First-principles data

According to the study of a defect (r2SCAN, against HSE06's band edges), the point defect Mn_Sc in Bi3ScS6 (R-3, No. 148) has an E_form (mid-gap Fermi level, growth conditions favoring the defect) of 0.12 eV.
According to the study of a defect (r2SCAN+rVV10, against HSE06's band edges), the point defect Pd_i in GaGe2Sb (I-42d, No. 122) has an E_form (mid-gap Fermi level, growth conditions favoring the defect) of 1.55 eV and a ΔE_f of the interstitial (E_F at mid-gap, μ of the pure element) of 0.58 eV.
At the the study of a defect (r2SCAN+rVV10, against HSE06's band edges) level, V on Al's site in Al2SbAs (I-42d) shows an E_form (mid-gap Fermi level, growth conditions favoring the defect) of 1.34 eV.
According to the study of a defect (r2SCAN, against HSE06's band edges), the point defect Mg_i in Sc3IrO6 (R-3, No. 148) has an E_form (mid-gap Fermi level, growth conditions favoring the defect) of 4.55 eV and a ΔE_f of the interstitial (E_F at mid-gap, μ of the pure element) of 0.03 eV.
According to the study of a defect (r2SCAN+rVV10, against HSE06's band edges), the point defect Si_As in MgBeSn2As4 (I-4, No. 82) has an E_form (mid-gap Fermi level, growth conditions favoring the defect) of 1.62 eV and a mid-gap defect formation energy minimised over sites and allowed chemical potentials of 1.62 eV.
At the the study of a defect (r2SCAN+rVV10, against HSE06's band edges) level, the point defect Ca_Al in AgCd2AlTe4 (I-42m, No. 121) shows an E_form (mid-gap Fermi level, growth conditions favoring the defect) of 1.29 eV.
According to the study of a defect (r2SCAN, against HSE06's band edges), the point defect Ag_In in brownmillerite-type Sr2In2O5 has an E_form (mid-gap Fermi level, growth conditions favoring the defect) of 1.22 eV.
According to the study of a defect (r2SCAN, against HSE06's band edges), interstitial Cd in Cd3ZnTe4 (I-42m) has an E_form (mid-gap Fermi level, growth conditions favoring the defect) of 1.17 eV and a ΔE_f of the interstitial (E_F at mid-gap, μ of the pure element) of 1.17 eV.
According to the study of a defect (r2SCAN, against HSE06's band edges), the point defect Ag_i in ZrMoO5 (C2/c, No. 15) has an E_form (mid-gap Fermi level, growth conditions favoring the defect) of -0.11 eV and a ΔE_f of the interstitial (E_F at mid-gap, μ of the pure element) of -0.11 eV.
According to the study of a defect (r2SCAN, against HSE06's band edges), the point defect Al_i in Ca3MoO6 (R-3, No. 148) has an E_form (mid-gap Fermi level, growth conditions favoring the defect) of -1.03 eV and a ΔE_f of the interstitial (E_F at mid-gap, μ of the pure element) of -4.58 eV.
At the the study of a defect (r2SCAN, against HSE06's band edges, with one trapped carrier's self-interaction removed) level, the point defect Na_i in La2Ti2O7 (P21, No. 4) shows an E_form (mid-gap Fermi level, growth conditions favoring the defect) of -0.51 eV and a formation energy of interstitial Na at mid-gap, referenced to elemental Na of -1.02 eV.
According to the study of a defect (r2SCAN, against HSE06's band edges), interstitial Na in CuGaOS (P21/c) has an E_form (mid-gap Fermi level, growth conditions favoring the defect) of 0.96 eV and a ΔE_f of the interstitial (E_F at mid-gap, μ of the pure element) of -1.06 eV.
According to the study of a defect (r2SCAN, against HSE06's band edges), the point defect Co_Ge in olivine-type Mg2GeS4 has an E_form (mid-gap Fermi level, growth conditions favoring the defect) of 1.52 eV and a mid-gap defect formation energy minimised over sites and allowed chemical potentials of 1.52 eV.
According to the study of a defect (r2SCAN, against HSE06's band edges), Fe on In's site in In3GaP4 (P-43m) has an E_form (mid-gap Fermi level, growth conditions favoring the defect) of 1.54 eV.
According to the study of a defect (r2SCAN+rVV10, against HSE06's band edges, with one trapped carrier's self-interaction removed), the point defect Sr_In in ordered InAs0.75P0.25 (Pmm2, No. 25) has an E_form (mid-gap Fermi level, growth conditions favoring the defect) of 2.24 eV and a mid-gap defect formation energy minimised over sites and allowed chemical potentials of 2.24 eV.
At the the study of a defect (r2SCAN+rVV10, against HSE06's band edges, with one trapped carrier's self-interaction removed) level, the point defect Li_Cd in CdAlAsSe (R3m, No. 160) shows an E_form (mid-gap Fermi level, growth conditions favoring the defect) of 0.52 eV.
According to the study of a defect (r2SCAN, against HSE06's band edges), the point defect F_i in beta-SiB3 has an E_form (mid-gap Fermi level, growth conditions favoring the defect) of 2.04 eV and a ΔE_f of the interstitial (E_F at mid-gap, μ of the pure element) of -2.14 eV.
At the the study of a defect (r2SCAN, against HSE06's band edges) level, the point defect Si_i in YSc3O6 (P21/m, No. 11) shows an E_form (mid-gap Fermi level, growth conditions favoring the defect) of -0.35 eV and a ΔE_f of the interstitial (E_F at mid-gap, μ of the pure element) of -0.35 eV.
According to the study of a defect (r2SCAN, against HSE06's band edges), the point defect Cu_Ge in ordered GeSe0.75S0.25 (Pmn21, No. 31) has an E_form (mid-gap Fermi level, growth conditions favoring the defect) of -0.02 eV.
At the the study of a defect (r2SCAN+rVV10, against HSE06's band edges) level, the point defect Ga_i in Hg2Cd2ZnSe5 (I-4m2, No. 119) shows an E_form (mid-gap Fermi level, growth conditions favoring the defect) of 1.05 eV and a ΔE_f of the interstitial (E_F at mid-gap, μ of the pure element) of -0.03 eV.
At the the study of a defect (r2SCAN+rVV10, against HSE06's band edges) level, the point defect P_i in Sn5Se4 (P21/c, No. 14) shows an E_form (mid-gap Fermi level, growth conditions favoring the defect) of 1.07 eV and a ΔE_f of the interstitial (E_F at mid-gap, μ of the pure element) of 0.95 eV.
At the the study of a defect (r2SCAN+rVV10, against HSE06's band edges) level, the point defect N_i in WSe2 (P63/mmc, No. 194) shows an E_form (mid-gap Fermi level, growth conditions favoring the defect) of 3.26 eV and a ΔE_f of the interstitial (E_F at mid-gap, μ of the pure element) of 2.23 eV.
At the the study of a defect (r2SCAN, against HSE06's band edges) level, Cu on Mg's site in Mg2GeO4 (Pnma) shows an E_form (mid-gap Fermi level, growth conditions favoring the defect) of 0.61 eV.
At the the study of a defect (r2SCAN, against HSE06's band edges, with one trapped carrier's self-interaction removed) level, the point defect Li_i in Ba3SrSi8O8N8 (P1, No. 1) shows an E_form (mid-gap Fermi level, growth conditions favoring the defect) of 0.42 eV and a ΔE_f of the interstitial (E_F at mid-gap, μ of the pure element) of -0.73 eV.
At the the study of a defect (r2SCAN, against HSE06's band edges) level, interstitial Cu in CaTa4O11 (P6322) shows an E_form (mid-gap Fermi level, growth conditions favoring the defect) of 0.89 eV and a ΔE_f of the interstitial (E_F at mid-gap, μ of the pure element) of 0.89 eV.
According to the study of a defect (r2SCAN+rVV10, against HSE06's band edges), As on Se's site in SiSe2 (P21/c) has an E_form (mid-gap Fermi level, growth conditions favoring the defect) of 1.07 eV.
At the the study of a defect (r2SCAN, against HSE06's band edges) level, the point defect Ni_i in chalcopyrite CuInSe2 shows an E_form (mid-gap Fermi level, growth conditions favoring the defect) of 1.26 eV and a ΔE_f of the interstitial (E_F at mid-gap, μ of the pure element) of 1.26 eV.
According to the study of a defect (r2SCAN, against HSE06's band edges, with one trapped carrier's self-interaction removed), the point defect Ga_Ti in TiV2O7 (Pa-3, No. 205) has an E_form (mid-gap Fermi level, growth conditions favoring the defect) of 0.98 eV.
At the the study of a defect (r2SCAN, against HSE06's band edges) level, As on S's site in Ag2Al2Se3S (C2) shows an E_form (mid-gap Fermi level, growth conditions favoring the defect) of 1.07 eV and a mid-gap defect formation energy minimised over sites and allowed chemical potentials of 1.07 eV.
According to the study of a defect (r2SCAN, against HSE06's band edges, with one trapped carrier's self-interaction removed), the point defect Ca_i in Ca6HfO8 (Fm-3m, No. 225) has an E_form (mid-gap Fermi level, growth conditions favoring the defect) of -2.85 eV and a ΔE_f of the interstitial (E_F at mid-gap, μ of the pure element) of -3.37 eV.
At the the study of a defect (r2SCAN, against HSE06's band edges) level, the point defect Cr_Ge in ordered Ge0.5Si0.5O2 (P3121, No. 152) shows an E_form (mid-gap Fermi level, growth conditions favoring the defect) of 0.87 eV.
According to the study of a defect (r2SCAN+rVV10, against HSE06's band edges), the point defect Pd_Al in Al2GeTe (I-42d, No. 122) has an E_form (mid-gap Fermi level, growth conditions favoring the defect) of 3.21 eV.